Calculated properties

At the r²SCAN level, a neutral selenium vacancy (site 2 of 2) in AsSe3Y4 (Cmmm, orthorhombic) (32-atom simulation cell) shows a mean outward shift of the defect site's first shell of neighbours of -0.035 Å and a largest shift of a host atom of 0.051 Å. At the r²SCAN level, a neutral zinc vacancy (site 1 of 4) in ordered Sr0.25Ca0.75Zn2 (P3m1, trigonal) (36-atom simulation cell) shows a mean outward shift of the defect site's first shell of neighbours of 0.001 Å and a largest shift of a host atom of 0.103 Å. According to r²SCAN, a neutral hafnium vacancy (site 2 of 2) in ordered Hf0.75Zr0.25N (P-6m2, hexagonal) (32-atom simulation cell) has a mean outward shift of the defect site's first shell of neighbours of 0.103 Å and a largest shift of a host atom of 0.103 Å. At the r²SCAN level, a neutral hafnium vacancy (site 1 of 3) in CHf3N6Zr4 (P1, triclinic) (28-atom simulation cell) shows a mean outward shift of the defect site's first shell of neighbours of 0.130 Å and a largest shift of a host atom of 0.145 Å.